DFT results

Compound	Symmetry	System	Method	Result
Ba3Al2Sb4	#62	temperature: 900, doping: 19	a constant relaxation time in r2SCAN with spin-orbit coupling	thermopower at n = 10¹⁹ cm⁻³ and T = 900 K within the constant scattering time approximation -478 uV/K; p-type Seebeck coefficient S (10¹⁹ cm⁻³, 900 K, CRTA) 380 uV/K
SiC	#166	temperature: 900, bands: hse06, doping: 19	Boltzmann transport at a constant relaxation time (r2SCAN's bands fitted to HSE06's, with spin-orbit coupling)	thermopower at n = 10¹⁹ cm⁻³ and T = 900 K within the constant scattering time approximation -533 uV/K; electron inertial (conductivity) effective mass at 900 K for n = 10¹⁹ cm⁻³ 0.40 m₀; Nv*K* (n-type, 10¹⁹ cm⁻³, 900 K) 12.1; maximum n-type power factor at 900 K (τ = 10 fs) 159.7 μW/(cm K²); peak thermoelectric power factor (PF) for electrons along the most favorable axis at 900 K with a constant relaxation time of 10 fs 217.5 μW/(cm K²); n-type power factor anisotropy at 900 K (best-axis peak over worst-axis value at the same doping) 4.9
In3S2	#12	temperature: 900, bands: hse06, doping: 19	Boltzmann transport at a constant relaxation time (r2SCAN's bands fitted to HSE06's, with spin-orbit coupling)	thermopower at n = 10¹⁹ cm⁻³ and T = 900 K within the constant scattering time approximation -410 uV/K; electron inertial (conductivity) effective mass at 900 K for n = 10¹⁹ cm⁻³ 0.46 m₀; Nv*K* (n-type, 10¹⁹ cm⁻³, 900 K) 2.3; maximum n-type power factor at 900 K (τ = 10 fs) 33.8 μW/(cm K²); peak thermoelectric power factor (PF) for electrons along the most favorable axis at 900 K with a constant relaxation time of 10 fs 45.4 μW/(cm K²); n-type power factor anisotropy at 900 K (best-axis peak over worst-axis value at the same doping) 1.7
Ag2AuGe2Si3P6	#121	temperature: 900, bands: hse06, doping: 19	Boltzmann transport at a constant relaxation time (r2SCAN's bands fitted to HSE06's, with spin-orbit coupling)	thermopower at n = 10¹⁹ cm⁻³ and T = 900 K within the constant scattering time approximation -391 uV/K; electron inertial (conductivity) effective mass at 900 K for n = 10¹⁹ cm⁻³ 0.39 m₀; Nv*K* (n-type, 10¹⁹ cm⁻³, 900 K) 2.9; maximum n-type power factor at 900 K (τ = 10 fs) 36.6 μW/(cm K²); peak thermoelectric power factor (PF) for electrons along the most favorable axis at 900 K with a constant relaxation time of 10 fs 37.5 μW/(cm K²); n-type power factor anisotropy at 900 K (best-axis peak over worst-axis value at the same doping) 1.1
MgCdTe4	#148	temperature: 900, doping: 19	a constant relaxation time in r2SCAN with spin-orbit coupling	thermopower at n = 10¹⁹ cm⁻³ and T = 900 K within the constant scattering time approximation -505 uV/K; p-type Seebeck coefficient S (10¹⁹ cm⁻³, 900 K, CRTA) 475 uV/K
Cu3Au3Ta2Te8	#160	temperature: 900, bands: hse06, doping: 19	Boltzmann transport at a constant relaxation time (r2SCAN's bands fitted to HSE06's, with spin-orbit coupling)	thermopower at n = 10¹⁹ cm⁻³ and T = 900 K within the constant scattering time approximation -541 uV/K; electron inertial (conductivity) effective mass at 900 K for n = 10¹⁹ cm⁻³ 2.39 m₀; Nv*K* (n-type, 10¹⁹ cm⁻³, 900 K) 0.9; maximum n-type power factor at 900 K (τ = 10 fs) 22.6 μW/(cm K²); peak thermoelectric power factor (PF) for electrons along the most favorable axis at 900 K with a constant relaxation time of 10 fs 25.5 μW/(cm K²); n-type power factor anisotropy at 900 K (best-axis peak over worst-axis value at the same doping) 1.2
TlBiS4	Pcca	temperature: 900, bands: hse06, doping: 19	Boltzmann transport at a constant relaxation time (r2SCAN's bands fitted to HSE06's, with spin-orbit coupling)	thermopower at n = 10¹⁹ cm⁻³ and T = 900 K within the constant scattering time approximation -376 uV/K; electron inertial (conductivity) effective mass at 900 K for n = 10¹⁹ cm⁻³ 0.48 m₀; Nv*K* (n-type, 10¹⁹ cm⁻³, 900 K) 2.3; maximum n-type power factor at 900 K (τ = 10 fs) 29.6 μW/(cm K²); peak thermoelectric power factor (PF) for electrons along the most favorable axis at 900 K with a constant relaxation time of 10 fs 35.2 μW/(cm K²); n-type power factor anisotropy at 900 K (best-axis peak over worst-axis value at the same doping) 1.5
Sr3SnI2	#12	temperature: 900, bands: hse06, doping: 19	Boltzmann transport at a constant relaxation time (r2SCAN's bands fitted to HSE06's, with spin-orbit coupling)	thermopower at n = 10¹⁹ cm⁻³ and T = 900 K within the constant scattering time approximation -410 uV/K; electron inertial (conductivity) effective mass at 900 K for n = 10¹⁹ cm⁻³ 0.44 m₀; Nv*K* (n-type, 10¹⁹ cm⁻³, 900 K) 3.3; maximum n-type power factor at 900 K (τ = 10 fs) 45.6 μW/(cm K²); peak thermoelectric power factor (PF) for electrons along the most favorable axis at 900 K with a constant relaxation time of 10 fs 52.4 μW/(cm K²); n-type power factor anisotropy at 900 K (best-axis peak over worst-axis value at the same doping) 1.3
ThZr6Ni7In3PbBi3	#146	temperature: 900, bands: hse06, doping: 19	Boltzmann transport at a constant relaxation time (r2SCAN's bands fitted to HSE06's, with spin-orbit coupling)	thermopower at n = 10¹⁹ cm⁻³ and T = 900 K within the constant scattering time approximation -244 uV/K; electron inertial (conductivity) effective mass at 900 K for n = 10¹⁹ cm⁻³ 0.58 m₀; Nv*K* (n-type, 10¹⁹ cm⁻³, 900 K) 2.9; maximum n-type power factor at 900 K (τ = 10 fs) 39.6 μW/(cm K²); peak thermoelectric power factor (PF) for electrons along the most favorable axis at 900 K with a constant relaxation time of 10 fs 42.9 μW/(cm K²); n-type power factor anisotropy at 900 K (best-axis peak over worst-axis value at the same doping) 1.3